First-principles data

With r²SCAN+rVV10, we obtain for the (01-18) face of hafnium zirconium nitride Hf2ZrN2 (space group R-3m) an electron work function of 2.86 eV. Calculations on the (10-10) face of indium zirconium nitride InZr3N2 (space group P6_3/mmc) with r²SCAN yield an electron work function of 3.40 eV. Calculations on the (105) face of Ti-Nb-Mo compound Ti2Nb3Mo4 (space group I4/mmm) with r²SCAN yield an electron work function of 4.08 eV. With r²SCAN, we obtain for the (001) surface of SrAu2In2 (space group Pnma) an electron work function of 3.22 eV. With r²SCAN, we obtain for Pr2SiN3(010) surface (space group Cmce) an electron work function of 3.19 eV. Calculations on the (112) face of thorium nickel silicide ThNi2Si2 (space group P4/nmm) (treated as non-magnetic) with r²SCAN yield an electron work function of 3.78 eV. Calculations on the (103) surface of La4SiO2 (space group I4/mmm) with r²SCAN yield an electron work function of 2.84 eV. With r²SCAN, we obtain for yttrium ruthenate pyrochlore(110) surface an electron work function of 4.28 eV. Calculations on Ag2Te2Se(111) surface (space group R-3m) with r²SCAN+rVV10 yield an electron work function of 4.98 eV. With r²SCAN, we obtain for the (21-31) face of Ba-Pt-Cu compound BaPt3Cu2 (space group P6/mmm) an electron work function of 3.96 eV. Calculations on the (001) face of vanadium nitride V8N (space group P4_2/mnm) with r²SCAN yield an electron work function of 3.66 eV. With r²SCAN, we obtain for the (010) face of Zr-Fe-Ir compound ZrFeIr (space group Imma) an electron work function of 4.23 eV. Calculations on orthorhombic YPdAl(210) surface with r²SCAN yield an electron work function of 3.61 eV. Experiment gives WSi2 (I4/mmm) a work function of 4.62 eV. Calculations on tetragonal tungsten disilicide(110) surface (space group I4/mmm) with GGA-PBEsol yield an electron work function of 4.38 eV. Calculations on barite-type barium manganate(110) surface with r²SCAN yield an electron work function of 5.33 eV. With r²SCAN, we obtain for the (111) face of Mg-Rh-Al compound Mg3Rh2Al (space group Fd-3m) an electron work function of 3.27 eV. With r²SCAN, we obtain for the (105) surface of Fe5Ni2 (space group I4/mmm) an electron work function of 4.60 eV. Calculations on the (001) face of indium bismuth telluride In5Bi2Te (space group I4/mcm) with r²SCAN+rVV10 yield an electron work function of 4.43 eV. With r²SCAN, we obtain for the (201) surface of Mn3Ga4 (space group C2/m) an electron work function of 4.27 eV. Calculations on the (111) surface of Li2CdSb (space group Fm-3m) with r²SCAN+rVV10 yield an electron work function of 3.69 eV. With r²SCAN, we obtain for the (101) face of titanium tungsten boride TiWB (space group Cmcm) an electron work function of 4.67 eV. With r²SCAN, we obtain for the (31-1) surface of PaFeAl (space group C2/m) (no spin) an electron work function of 3.57 eV. Calculations on the (114) surface of Nb5Ga2Sb (space group I4/mcm) with r²SCAN yield an electron work function of 4.03 eV. Calculations on the (121) surface of SrNbO3 (space group Pnma) with r²SCAN yield an electron work function of 2.64 eV.